Sb2CO5 (Imm2), at 1.5 GPa by PBE+D3(BJ) => hole mass (harmonic mean over directions) 1.435 m_e
AlScGaInO₆ (Cm), under biaxial strain of +1.5% in the (001) plane, other dimensions fixed by PBE (remark: doubtful) => hole mass (harmonic mean over directions) 2.362 m_e
PbCdCl4 (P2/m) by LDA => hole mass (harmonic mean over directions) 1.357 m_e
FeSi-type OsSi (P213) by WC => hole mass (harmonic mean over directions) 1.165 m_e
HfSiO4 (P321) by PBEsol => hole mass (harmonic mean over directions) 1.523 m_e
TaPb₂LaO₆ (C2/m), ε_biax = -3% in the (001) plane by PBE => hole mass (harmonic mean over directions) 0.838 m_e
MgSnSeTe (P3m1), with the lattice vectors of PbMgSeTe by r2SCAN => hole mass (harmonic mean over directions) 0.449 m_e
19H-SiC, ε_biax = +2.25% in the (112̄0) plane by r2SCAN => hole mass (harmonic mean over directions) 0.668 m_e, mean in-plane stress, positive in tension 12.16 GPa; vs lab value: SiC (6H, P63mc): hole mass = 1 m_e (p-type, Hall measurements)
Mg₇SeTe₆ (R3̄m), ε_biax = +1.2% in the (0001) plane by PBE => hole mass (harmonic mean over directions) 0.325 m_e, energy relative to the unstrained cell 2.235 meV/atom, mean in-plane stress, positive in tension 1.152 GPa
BiTaO4 (Cmmm) by vdW-DF-cx => hole mass (harmonic mean over directions) 0.408 m_e
ZrOS (P2₁3), under biaxial strain of +2.25% in the (001) plane, other dimensions fixed by PW91 => hole mass (harmonic mean over directions) 0.662 m_e
Zn₅MgO₆ (P3m1), ε_biax = +1% in the (0001) plane by PBE+D3 (remark: doubtful: the differences between the cells may be largely numerical noise or rounding) => hole mass (harmonic mean over directions) 0.665 m_e
ordered In₀.₅Ga₀.₅AlS₃ (Cm) by PBEsol (remark: doubtful) => hole mass (harmonic mean over directions) 1.002 m_e
TiO2(B) (C2/m), -0.75% uniaxial strain along [010] by PBEsol (remark: doubtful) => hole mass (harmonic mean over directions) 3.903 m_e; vs lab value: unstrained TiO2 (anatase, I41/amd): hole mass = 0.8 m_e
wurtzite ZnSe by PBE => hole mass (harmonic mean over directions) 0.255 m_e; vs lab value: ZnSe (zincblende, F-43m): hole mass = 0.6 m_e
ordered In₀.₅Al₀.₅Sb (Cm), ε_biax = +1.5% in the (010) plane by PBEsol (remark: doubtful: the gap is so narrow that the bands may be inverted) => hole mass (harmonic mean over directions) 0.057 m_e